First-principles data

- initially clean Al(111) with 10.9 O atoms added per nm², recoil ejection of O from the surface, O atom 0.02 Å below the topmost atom, with 3 O-Al bonds to the surface, recoil along the outward surface normal, 0.83 nm² cell, 0 K: r²SCAN molecular dynamics (remark: this method missed its lab check on differences between elements' cohesive energies) recoil ejection threshold 10.6 eV, recoil-threshold to frozen-atom-removal energy ratio 1.25
- bare AlN(10$\bar{1}$0), band of the Al-N stretch of N bonded to Al and two C (one mode per cell) at the reacting site after the step Hf(NMe2)4 → Hf(NMe2)3* + NMe2*, 0.9 nm² surface cell: r²SCAN+rVV10 (remark: the product may have lower forms; less sure, as it couples to atoms that were held) vibrational frequency in the harmonic approximation 604 cm-1
- surface reaction CO(ads) → C(ads) + O(ads) on Ir(111) with CO preadsorbed at a coverage of 3.9 nm⁻², supercell area of 1.03 nm²: harmonic transition-state theory on rev-vdW-DF2 (remark: this method missed its lab check on clean surfaces' barriers) 200 °C forward rate constant, log10(k/s⁻¹) -20.7, 300 °C forward rate constant, log10(k/s⁻¹) -15.0, 400 °C forward rate constant, log10(k/s⁻¹) -11.0, log10 of the reverse rate coefficient in s⁻¹ per surface site at 300 °C, for unit coverages of the reacting species -3.9, log10 of the reactive sticking probability at 300 °C, assuming no blocking by the layer -14.7
- adsorbate-free Rh(111) surface, ordered monolayer of the phosphonic acid C12H27O3P (R-PO(OH)2 → RPO3* + H2, R = dodecyl), coverage 3.22 molecules nm⁻², 1 per surface cell: rev-vdW-DF2 (remark: not checked against measurements) energy change per molecule on reaction of the gas with the uncoated surface (negative if energy is released) -1.69 eV, reaction energy per unit area relative to the uncoated surface and gas-phase molecules (negative = favorable) -5.4 eV/nm², substrate work function before coating 5.46 eV
- β-Si$_{3}$N$_{4}$(0001) surface terminated with 6.0 NH$_{2}$ and 6.0 NH per nm², band of the bend of NH bonded to two Si (one mode per cell) at the reacting site after the step N-H* + SiPh(OMe)3 → N-SiPh(OMe)2* + MeOH, 1.5 nm² surface cell: r²SCAN+rVV10 (remark: such values missed their lab check in r2SCAN+rVV10; the product may have lower forms) vibrational frequency in the harmonic approximation 1237 cm-1
- hydroxylated monoclinic HfO2(-111), with 2.3 terminal OH and 2.3 bridging OH per nm², C atom (in C2H6In; bonded to 3 H and In; one of 2 alike) of the adsorbed product of the step O-H* + InMe3 → O-InMe2* + CH4, coverage 0.76 per nm²: r²SCAN on r²SCAN+rVV10 geometries (remark: the product may have lower forms) C Bader charge (ground state) -0.35 e, Bader charge of C with the core hole (hole charge included) -1.20 e, Bader electron gain ΔN of the adsorbate in response to core ionization (overestimates the transferred charge) 0.14, highest minus lowest initial-state C 1s core-level shift (CLS) among like atoms 0.16 eV
- cobalt metal (Fm$\bar{3}$m), P at a vacancy trap site, FM: RPBE (remark: not checked against measurements) log₁₀(N$_{vac}$/N$_{host}$) for a trapped P fraction of 0.5 at T = 100 °C -47.7, log₁₀(N$_{vac}$/N$_{host}$) for a trapped P fraction of 0.5 at T = 400 °C -26.6, log₁₀(N$_{vac}$/N$_{host}$) for a trapped P fraction of 0.5 at T = 800 °C -16.8
- α-Al2O3 (R-3c), La on Al's site next to a vacancy of O, charge +1, spin 1/2, about C1 symmetry, nucleus: La with 10 O at 2.15 to 3.00 Å, part of the defect, 2.99 Å from the atom with the most spin: HSE (remark: the isotropic part lacks core polarization) isotropic hyperfine constant a$_{iso}$ of ¹³⁹La 547 MHz, b(¹³⁹La) (A∥ = a$_{iso}$ + 2b) 75.8 MHz
- gaseous P(NH2)(NHtBu)2, name: aminobis(tert-butylamino)phosphine: binary-encounter-Bethe (BEB) theory on Hartree-Fock orbitals with an ωB97M-V threshold (remark: not checked against measurements) position of the maximum in the electron ionisation cross-section 76 eV
- O vacancy with added 2 F near the interface of Al-doped HfO2/SiO2 on Si(001), 0.5 Å into the amorphous SiO2 from interface 2, the first interface of SiO2 with HfO2: HISS (remark: one site in one model; not checked against measurements) total binding energy with respect to 2 isolated F atoms (positive = stable), with the charge state held at 0 10.32 eV, binding energy relative to 2 free F atoms (positive if bound), Fermi level at the VBM of Si 10.32 eV, energy gained on binding 2 isolated fluorine atoms, Fermi level at mid-gap of Si 10.32 eV, binding energy w.r.t. 2 gas-phase F atoms (positive when bound), Fermi level at the conduction band edge of Si 10.32 eV
- cubic BN (F-43m) with Be/(Be+B) = 6.25% (5.3×10²¹ cm⁻³), neutral dopants arranged periodically, fixed undoped r2SCAN cell, without spin-orbit interaction: TASK on r²SCAN geometries (remark: not checked against measurements) band velocity at the Fermi surface normalized to the undoped band's (corrected for the dopant array's band folding) 0.93, unfolded spectral weight at the Fermi level 85 %, site-projected band weight on Be (Fermi surface) 3.5 %, Fermi-surface band character from the original atom on the dopant site, before substitution 1.0 %
- HfZrO4 (Pc), N on O's site next to Si on Hf's site, polar orthorhombic phase, Hf and Zr in alternate (001) planes, charge 0, spin 1/2, on the O site with 2 Hf and 1 Zr at a mean 2.11 Å, about C1 symmetry: HSE (remark: this charge is never the stable one) summed spin population Σρ(Hf) 0.00 electrons, summed spin population Σρ(N) 0.85 electrons, summed spin population Σρ(O) 0.17 electrons, summed spin population Σρ(Si) -0.01 electrons, summed spin population Σρ(Zr) -0.01 electrons
- amorphous multicomponent oxide with In, Ga and Zn cations in a mole ratio of 3:1:2, O atom (bonded to 1 In, 1 Ga and 1 Zn; 2.91 Å from the defect) at an O vacancy holding one H (charge -1; as H on metal; the missing O was bonded to 1 In and 3 Zn; nearest metals Zn at 1.7 Å, Zn at 1.9 Å, In at 2.0 Å, Zn at 2.1 Å and Zn at 3.3 Å): r²SCAN (remark: such values missed their lab check; a learned potential made the glass; it may ionize in a larger cell; metals trap two of the electrons, and in HSE06 such forms are almost never as stable as charge +1) ¹⁷O C_Q 5.87 MHz, electric field gradient asymmetry parameter 0.15
- amorphous In-Zn oxide (In:Zn = 1:1), O atom (bonded to 2 In and 2 Zn; 3.63 Å from the defect) at an O vacancy holding one H (charge +1; as H on metal; the missing O was bonded to 1 In and 2 Zn; nearest metals Zn at 1.8 Å, In at 2.1 Å, Zn at 2.4 Å, Zn at 3.4 Å and Zn at 3.5 Å): LAK on r²SCAN geometries (remark: such values missed their lab check; a learned potential made the glass; the structure isn't a minimum in HSE06) ¹⁷O C_Q -1.77 MHz
- aqueous reaction with reactants HOCl and SiH(OH)$_{3}$ and products HCl and Si(OH)$_{4}$, undissociated solutes at 1 mol L⁻¹ in pure water, no explicit solvent molecules: ωB97M-V/SMD//B3LYP-D4 (remark: checked against only a few measurements) Gibbs free energy change for the reaction at 25 °C -361.0 kJ/mol, electronic energy of reaction -369.1 kJ/mol
- V_O defect in amorphous In-Ga-Zn oxide, In/Ga/Zn = 3/2/1, E$_{F}$ − E$_{CBM}$ = 0, Δμ = 0 with respect to ½O$_{2}$: HISS (remark: a learned potential made the glass; not checked against measurements) sample-to-sample standard deviation of the sum of the lowest formation energy and the long-range migration barrier, charge state +2 0.19 eV
- rhodium aluminide (Pm$\bar{3}$m), Ru-for-Al substitution (Ru$_{Al}$): PBEsol on r²SCAN geometries atomic magnetic moment of ruthenium 0.65 μB
- Hf$_{0.5}$Zr$_{0.5}$O$_{2}$, polar orthorhombic phase (Pca21), +3% biaxial strain relative to the polar phase's (101) plane, lowest-energy orientation for this phase, one Hf$_{16}$Zr$_{16}$O$_{64}$ SQS cell: r²SCAN+rVV10 V per cation 34.67 Å^3, mean in-plane stress (tensile positive) 9.3 GPa
- N_O defect near the interface between amorphous HfO$_{2}$ and the amorphous InGa$_{3}$Zn$_{2}$O$_{8}$ beneath it, site in the amorphous HfO$_{2}$ film, 5.5 Å off interface 1, CN = 4 (Hf): HSE (remark: one site in one model) total spin moment in charge state +5 0.00 μB, shortest bond length of the N atom, to O, charge state +5 1.208 angstrom, net atomic charge on the N atom from IAO population analysis, charge state +5 0.33 e
- 4H-SiC (P63mc), S on C's site next to S on C's site, 4H polytype, charge 0, on the C site with 4 Si at 1.89 Å and the C site with 4 Si at 1.88 to 1.90 Å: r²SCAN C Bader charge (one atom, 3.5 Å from the defect center) -2.74 e, Si Bader charge (one atom, 3.6 Å from the defect center) 2.73 e, C Bader charge (one atom, 3.9 Å from the defect center) -2.79 e, C Bader charge (one atom, 4.2 Å from the defect center) -2.74 e, C Bader charge (one atom, 4.7 Å from the defect center) -2.74 e
- SiCl2F2 adsorbed on Si-terminated HfSi(210) (axes b < c < a): optB88-vdW//rev-vdW-DF2 (remark: the same calculation in rev-vdW-DF2 missed its lab check) surface binding energy of the adsorbate, E$_{b}$ (negative if bound) -0.63 eV, formation energy relative to HF(g), SiH$_{4}$(g), HCl(g) and H$_{2}$(g) -4.92 eV
- Si adatom on the Al-terminated NiAl(100) surface, silicon in the energetically favored site, area density 1.5 nm⁻²: rev-vdW-DF2 (remark: this method missed its lab check on pure metals; the clean slab may be magnetic) adsorption energy of Si w.r.t. the bulk Si chemical potential, negative if exothermic -0.80 eV
- metallic silver (Fm$\bar{3}$m), Ag-site Zr impurity at the edge dislocation (b = 1/2⟨110⟩), slip vector 1/2⟨110⟩ on (111), line sense along ⟨112⟩, one defect per 9.9 Å of dislocation length: r²SCAN on PBEsol geometries (remark: this method missed its lab check) binding energy to the dislocation (positive = attractive) 0.10 eV
- Si$_{3}$N$_{4}$/GaN (polar faces), N atom (bonded to 3 Si at 1.71 to 1.77 Å; 3.6 Å from the defect's centre; 5.3 Å into the amorphous Si3N4 from the interface at the N face (000-1) of GaN) at an N vacancy (charge +1; 3.7 Å into the amorphous Si3N4 from the interface at the Ga face (0001) of GaN) in a stack: HSE06 ΔSCF (remark: atoms' shifts narrowly missed their lab check; one small model of the interface; includes a wider rearrangement of the stack; a lower structure may be missing; includes this model's interface dipole) N 1s CLS vs. the mean BE in the defect-free GaN interior 0.17 eV